harmonic transition-state theory on optB88-vdW//rev-vdW-DF2 predicts that on Ir(211), the step BH2OC(CH3)(CHC(CH3)(O))(a) → acac(a) + BH2(a) (acac: acetylacetonate) (remark: the same calculation in rev-vdW-DF2 missed its lab check on barriers; a bond is so stretched that an adsorbate may be little more than its pieces; the barrier may be far too high, as the path may not begin at the reactant's lowest pose; the saddle is mainly another motion than the bond's breaking; further bonds break past the saddle) has a log10 of the forward rate constant in s⁻¹ (200 °C) of 3.4, a log10 of the forward rate constant in s⁻¹ (300 °C) of 5.0 and a log10 of the forward rate constant in s⁻¹ (400 °C) of 6.0.
harmonic transition-state theory on rev-vdW-DF2 gives the reaction Mo(N(CH3)2)(NH2)* → Mo(N(CH3)2)* + NH2* on Mo/N-terminated β-Mo2N(001) (remark: this method missed its lab check on barriers) a log10 of the forward rate constant in s⁻¹ (200 °C) of 1.7, a log10 of the forward rate constant in s⁻¹ (300 °C) of 3.7, a log10 of the forward rate constant in s⁻¹ (400 °C) of 5.1 and a log10 of the backward rate constant in s⁻¹ (300 °C, per site at unit coverages) of 11.4.
harmonic transition-state theory on r2SCAN+rVV10//rev-vdW-DF2 predicts that the reaction Al(CH3CH(CH2)CH3)2(iPr-amd)* → Al(CH3CH(CH2)CH3)2* + iPr-amd* on Al/Co-terminated CoAl(110) (iPr-amd: N,N'-diisopropylacetamidinate) (remark: the same calculation in rev-vdW-DF2 missed its lab check on barriers; the slab's lower magnetic state isn't used) has a log10 of the forward rate constant in s⁻¹ (200 °C) of 4.8, a log10 of the forward rate constant in s⁻¹ (300 °C) of 6.3, a log10 of the forward rate constant in s⁻¹ (400 °C) of 7.4, a log10 of the backward rate constant in s⁻¹ (300 °C, per site at unit coverages) of -0.9 and a log10 of the reaction probability per collision from the gas (300 °C) of 0.0.
harmonic transition-state theory on RPBE//rev-vdW-DF2 gives isomerization of the cyclic adsorbate cyclo[CCCH2CHCHCHCHCH]* to ring-opened CH2CHCHCHCHCHCC* on Cu(111) a log10 of the forward rate constant in s⁻¹ (200 °C) of 9.3, a log10 of the forward rate constant in s⁻¹ (300 °C) of 10.2, a log10 of the forward rate constant in s⁻¹ (400 °C) of 10.8 and a log10 of the backward rate constant in s⁻¹ (300 °C) of 8.2.
harmonic transition-state theory on optB88-vdW//rev-vdW-DF2 gives CO2* → CO* + O* on Ni(111) (remark: the same calculation in rev-vdW-DF2 missed its lab check on barriers) a log10 of the forward rate constant in s⁻¹ (200 °C) of 5.8, a log10 of the forward rate constant in s⁻¹ (300 °C) of 6.7, a log10 of the forward rate constant in s⁻¹ (400 °C) of 7.3, a log10 of the backward rate constant in s⁻¹ (300 °C, per site at unit coverages) of -0.8 and a log10 of the reaction probability per collision from the gas (300 °C) of -5.5.
harmonic transition-state theory on rev-vdW-DF2 gives the reaction Co(iPr-amd)2* + H* → Co(iPr-amd)* + HiPr-amd* on Co/Si-terminated CoSi(100) (HiPr-amd: N,N'-diisopropylacetamidine, iPr-amd: N,N'-diisopropylacetamidinate) (remark: this method missed its lab check on barriers; close to its periodic image, so may depend on the cell's size; the barrier may be far too high, as the path may not begin at the reactant's lowest pose) a log10 of the forward rate constant in s⁻¹ (200 °C, per site at unit coverages) of 1.0, a log10 of the forward rate constant in s⁻¹ (300 °C, per site at unit coverages) of 3.1, a log10 of the forward rate constant in s⁻¹ (400 °C, per site at unit coverages) of 4.6 and a log10 of the backward rate constant in s⁻¹ (300 °C, per site at unit coverages) of -1.0.
harmonic transition-state theory on rev-vdW-DF2 predicts that *AlH(CH3)2 + *TaI5 → *AlH(CH3)2I + *TaI4 on Al-terminated Al3Ta(110) (remark: this method missed its lab check on barriers; only an estimate, as no saddle converged) has a log10 of the forward rate constant in s⁻¹ (200 °C, per site at unit coverages) of 6.0, a log10 of the forward rate constant in s⁻¹ (300 °C, per site at unit coverages) of 7.1, a log10 of the forward rate constant in s⁻¹ (400 °C, per site at unit coverages) of 7.8 and a log10 of the backward rate constant in s⁻¹ (300 °C, per site at unit coverages) of -2.8.
harmonic transition-state theory on r2SCAN+rVV10//rev-vdW-DF2 predicts that the reaction WCp2* → W(Cp)* + (Cp)* on W(110) (remark: the same calculation in rev-vdW-DF2 missed its lab check on barriers) has a log10 of the forward rate constant in s⁻¹ (200 °C) of 1.9, a log10 of the forward rate constant in s⁻¹ (300 °C) of 3.9, a log10 of the forward rate constant in s⁻¹ (400 °C) of 5.3 and a log10 of the backward rate constant in s⁻¹ (300 °C, per site at unit coverages) of 4.0.
harmonic transition-state theory on r2SCAN+rVV10//rev-vdW-DF2 gives the surface reaction HCHO* → HCO* + H* on the Ni-terminated δ-Ni2Si(100) surface (axes b < a < c) (remark: the same calculation in rev-vdW-DF2 missed its lab check on barriers) a log10 of the forward rate constant in s⁻¹ (200 °C) of 11.3, a log10 of the forward rate constant in s⁻¹ (300 °C) of 11.6, a log10 of the forward rate constant in s⁻¹ (400 °C) of 11.8, a log10 of the backward rate constant in s⁻¹ (300 °C, per site at unit coverages) of 9.3 and a log10 of the reaction probability per collision from the gas (300 °C) of 0.0.
harmonic transition-state theory on r2SCAN+rVV10//rev-vdW-DF2 predicts that the Langmuir–Hinshelwood step H2* + Cl* → HCl* + H* on Co/Si-terminated CoSi2(110) (remark: the same calculation in rev-vdW-DF2 missed its lab check on barriers) has a log10 of the forward rate constant in s⁻¹ (200 °C, per site at unit coverages) of -0.6, a log10 of the forward rate constant in s⁻¹ (300 °C, per site at unit coverages) of 1.8, a log10 of the forward rate constant in s⁻¹ (400 °C, per site at unit coverages) of 3.4 and a log10 of the backward rate constant in s⁻¹ (300 °C, per site at unit coverages) of 9.5.
harmonic transition-state theory on RPBE//rev-vdW-DF2 predicts that the reaction Ti(CH3CH(CH3)O)4* → Ti(CH3CH(CH3)O)3* + CH3CH(CH3)O* on Si-terminated C49-TiSi2(021) (axes a < c < b) (remark: the reactant is unbound in this method, so this means little) has a log10 of the forward rate constant in s⁻¹ (200 °C) of 10.7, a log10 of the forward rate constant in s⁻¹ (300 °C) of 11.1 and a log10 of the forward rate constant in s⁻¹ (400 °C) of 11.4.
harmonic transition-state theory on optB88-vdW//rev-vdW-DF2 gives CH3Cl* → CH3* + Cl* on the Al-terminated Al3Ti(110) surface (remark: the same calculation in rev-vdW-DF2 missed its lab check on barriers) a log10 of the forward rate constant in s⁻¹ (200 °C) of 5.7, a log10 of the forward rate constant in s⁻¹ (300 °C) of 6.9, a log10 of the forward rate constant in s⁻¹ (400 °C) of 7.7, a log10 of the backward rate constant in s⁻¹ (300 °C, per site at unit coverages) of -6.6 and a log10 of the reaction probability per collision from the gas (300 °C) of -4.8.
harmonic transition-state theory on rev-vdW-DF2 predicts that the surface reaction CH2CHC_ads → CHCHC_ads + H_ads on Al3Sc(111), Al/Sc termination (remark: this method missed its lab check on barriers) has a log10 of the forward rate constant in s⁻¹ (200 °C) of 8.2, a log10 of the forward rate constant in s⁻¹ (300 °C) of 9.0, a log10 of the forward rate constant in s⁻¹ (400 °C) of 9.5 and a log10 of the backward rate constant in s⁻¹ (300 °C, per site at unit coverages) of 6.6.
harmonic transition-state theory on RPBE//rev-vdW-DF2 gives MoBr2* → MoBr* + Br* on Mo(110) already carrying 23.2 × 10¹⁴ B adatoms/cm² (1.12 nm² cell) (remark: no saddle, as the path falls straight to the products) a log10 of the forward rate constant in s⁻¹ (200 °C) of 13.0, a log10 of the forward rate constant in s⁻¹ (300 °C) of 13.1, a log10 of the forward rate constant in s⁻¹ (400 °C) of 13.1 and a log10 of the backward rate constant in s⁻¹ (300 °C, per site at unit coverages) of 8.6.
harmonic transition-state theory on rev-vdW-DF2 gives the reaction SiHCl3* → SiCl3* + H* on Si-terminated tetragonal MoSi2(112) precovered with 12.1 O per nm² (1.24 nm² cell) (remark: this method missed its lab check on clean surfaces' barriers; the surface itself rearranges; the layer has a lower arrangement that the search missed; may include a further rebuilding of the surface; only an estimate, as no saddle converged) a log10 of the forward rate constant in s⁻¹ (200 °C) of 2.5, a log10 of the forward rate constant in s⁻¹ (300 °C) of 4.1 and a log10 of the forward rate constant in s⁻¹ (400 °C) of 5.2.
harmonic transition-state theory on optB88-vdW//rev-vdW-DF2 gives the reaction TiBr* → Ti* + Br* on Si-terminated TiSi(210) (axes b < c < a) (remark: the same calculation in rev-vdW-DF2 missed its lab check on barriers) a log10 of the forward rate constant in s⁻¹ (200 °C) of 0.9, a log10 of the forward rate constant in s⁻¹ (300 °C) of 2.9, a log10 of the forward rate constant in s⁻¹ (400 °C) of 4.3 and a log10 of the backward rate constant in s⁻¹ (300 °C, per site at unit coverages) of 11.7.